When CH3CHFCH3 → CH3CHF + CH3 (gas phase) (parent molecule: 2-fluoropropane) is calculated with ωB97M-V//ωB97X-D3(BJ) (remark: not checked against measurements), the bond dissociation energy (BDE) at 0 K is 3.90 eV. We ran CCSD(T)//ωB97X-D3(BJ) on the gas-phase dissociation GaMe2(GeH3) → GaMe(GeH3) + CH3 (remark: not checked against measurements) and found that its bond dissociation energy (BDE) at 0 K is 3.17 eV. When the dissociation of ZrH2F into ZrH2 and F in the gas phase is calculated with B2GP-PLYP-D3(BJ)//ωB97X-D3(BJ) (remark: not checked against measurements), the bond dissociation energy (BDE) at 0 K is 6.94 eV. We ran r2SCAN-D4//ωB97X-D3(BJ) on the gas-phase dissociation AlMe2(vinyl) → AlMe2 + C2H3 (remark: not checked against measurements) and found that its bond dissociation energy (BDE) at 0 K is 3.62 eV. We ran B2GP-PLYP-D3(BJ)//ωB97X-D3(BJ) on the gas-phase dissociation AlMe(SMe) → AlMe + SMe (remark: not checked against measurements) and found that its bond dissociation energy (BDE) at 0 K is 2.35 eV. When Co(CO)2(NO) → Co(CO)(NO) + CO (gas phase) is calculated with r2SCAN-D4//ωB97X-D3(BJ) (remark: not checked against measurements), the bond dissociation energy (BDE) at 0 K is 1.88 eV. When the gas-phase dissociation SiH(NHtBu)2 → SiH(NHtBu) + NHtBu is calculated with ωB97M-V//ωB97X-D3(BJ) (remark: not checked against measurements), the bond dissociation energy (BDE) at 0 K is 2.36 eV. When the gas-phase dissociation InCl2(dmp) → InCl2 + dmp (dmp: 3-dimethylaminopropyl) is calculated with B2GP-PLYP-D3(BJ)//ωB97X-D3(BJ) (remark: not checked against measurements), the bond dissociation energy (BDE) at 0 K is 3.61 eV. When the dissociation of AlCl2(AsH3) into AlCl(AsH3) and Cl in the gas phase is calculated with B2GP-PLYP-D3(BJ)//ωB97X-D3(BJ) (remark: not checked against measurements), the bond dissociation energy (BDE) at 0 K is 3.32 eV. We ran ωB97M-V//ωB97X-D3(BJ) on the gas-phase dissociation SiHClBr → SiHCl + Br (remark: not checked against measurements) and found that its bond dissociation energy (BDE) at 0 K is 2.47 eV. When the gas-phase dissociation SnH3Ph → SnH3 + Ph is calculated with B2GP-PLYP-D3(BJ)//ωB97X-D3(BJ) (remark: not checked against measurements), the bond dissociation energy (BDE) at 0 K is 3.39 eV. We ran ωB97M-V//ωB97X-D3(BJ) on the dissociation of WH2F3 into WH2F2 and F in the gas phase (remark: not checked against measurements; a ground state's spin is unsure) and found that its bond dissociation energy (BDE) at 0 K is 4.70 eV.